Computed values

According to SevenNet-l3i5 (machine-learned potential), TiV2MoN4 in P3m1 (P3m1 order with 4% unlike pairs) has a relative energy vs. the P3m1 ordering with 9% heteroatomic pairs of 5.609 meV per atom.

At the DFT (LDA) level, Cr2WMoN4 in P-3m1 (P3m1 order with 18% unlike pairs) (remark: doubtful: it includes the strain energy of another functional's geometry) shows a relative energy vs. the P3m1 ordering with 9% heteroatomic pairs of 7.781 meV per atom.